{"formula": "wurtzite AlN", "sg": "P6₃mc", "case": "Hf–O defect pair (Hf(Al)–O(N)), charge +1, spin 1/2, about C1 symmetry, nucleus: N with 4 Al at 1.88 to 1.89 Å, 3.55 Å from the atom with the most spin", "xc": "DD-PBE0 on HSE06 geometries", "isotropic hyperfine parameter A_iso of ¹⁴N [MHz]": 29.0, "axial part b of the ¹⁴N hyperfine interaction (A∥ = a_iso + 2b) [MHz]": 2.44, "¹⁴N nuclear quadrupole coupling constant [MHz]": 0.20, "net spin within the atom's Voronoi cell [electrons]": 0.061}